We ran DFT (PBEsol) on K₂BeSnSe₄ (I-42m) and found that its calculated smallest direct band-gap energy Eg,dir is 1.91 eV.
We ran r²SCAN+rVV10 on AcS (Fm-3m) and found that its ρ_calc is 7.68 g/cm^3, its energy relative to competing phases is -103 meV atom⁻¹, its cohesive energy is 5.79 eV per atom and its electronic density of states at the Fermi level N(EF) is 0.53 per eV per atom.
We ran HSE06 hybrid DFT on Bi₄SnTe₇ (P-3m1) and found that its calculated smallest direct band-gap energy Eg,dir is 0.67 eV.
We ran DFT (PBEsol) on a (001)-oriented WIr surface (P2/m) and found that its E_surf is 1.87 J/m2.
We ran r²SCAN+rVV10 on Li3SiTe3 (C2/m) and found that its magnetization M is 0.00 μ_B/atom.
When Ba₃AgTeO₆Cl (P2₁/m) is calculated with r2SCAN meta-GGA, the ρ_calc is 5.78 g/cm^3, the energy relative to competing phases is 21 meV atom⁻¹ and the cohesive energy is 4.63 eV per atom.
When Cd6ZnSb2Te4 (C2) is calculated with r²SCAN+rVV10, the ρ_calc is 5.90 g/cm^3, the energy relative to competing phases is 25 meV atom⁻¹ and the cohesive energy is 2.26 eV per atom.
When a (010)-oriented Ta₂GeB₃ surface (Cmcm) is calculated with r2SCAN meta-GGA, the r2SCAN molecular adsorption energy of H₂O is -0.13 eV.
When SiB31P32 (P-43m) is calculated with r²SCAN+rVV10, the G is 140 GPa and the Young's modulus is 330 GPa.
We ran r2SCAN meta-GGA on AcHO (P4/nmm) and found that its bulk elastic modulus is 90 GPa.
We ran revTPSS on TaWPt (P4/nmm) and found that its volume is 16.2 Å^3/atom.
When Li₇TaO₆ (R3) is calculated with HSE06 hybrid DFT, the calculated smallest direct band-gap energy Eg,dir is 6.37 eV.